Task: estimate the TPSS result for CuMnO₂ [P1̄, no. 2] ((100)-plane biaxial strain: +2.4%) (remark: doubtful).
Answer: hole mass (harmonic mean over directions) 2.267 m_e

Task: estimate the LDA+U result for Pb2HfTiO6 [Fm-3m].
Answer: hole mass (harmonic mean over directions) 0.446 m_e

Q: What does PBE+D3(BJ) give for thortveitite-type indium disilicate (remark: doubtful)?
A: The hole mass (harmonic mean over directions) is 2.068 m_e.

Task: estimate the DFT-PBE result for ZrSiC₂ [P6₃mc, no. 186].
Answer: hole mass (harmonic mean over directions) 0.219 m_e

Task: estimate the DFT (LDA) result for tetragonal PbTiO3 [P4mm] (-1.6% biaxial strain in the (110) plane).
Answer: hole mass (harmonic mean over directions) 0.417 m_e, energy relative to the unstrained cell 4.620 meV/atom and mean in-plane stress, positive in tension -3.947 GPa

Task: estimate the DFT-PBEsol result for SrBiSbO₆ [P312, no. 149] (pressurized to 15 GPa).
Answer: hole mass (harmonic mean over directions) 2.767 m_e

Task: estimate the DFT (LDA) result for germanium difluoride (GeF₂) [P2₁2₁2₁, no. 19] (-4.5% biaxial strain in (100), no Poisson relaxation).
Answer: hole mass (harmonic mean over directions) 6.267 m_e, energy relative to the unstrained cell 15.84 meV/atom and mean in-plane stress, positive in tension -4.692 GPa

Q: What does DFT-PBEsol give for ordered Cs₀.₅K₀.₅PbI₃ [P4/mmm, no. 123]?
A: The hole mass (harmonic mean over directions) is 0.117 m_e.

Task: estimate the rev-vdW-DF2 result for Sb2O3 [Fd-3m].
Answer: hole mass (harmonic mean over directions) 2.237 m_e

Task: estimate the WC result for MgCu2O4 [I41/a] (at 3 GPa).
Answer: hole mass (harmonic mean over directions) 2.761 m_e

Task: estimate the GLLB-SC result for Al2PAs [P3m1] (+3.6% shear strain between [0001] and [1-100]).
Answer: hole mass (harmonic mean over directions) 0.411 m_e

Q: What does revPBE give for Lu3AsSe3 [R3m]?
A: The hole mass (harmonic mean over directions) is 0.467 m_e.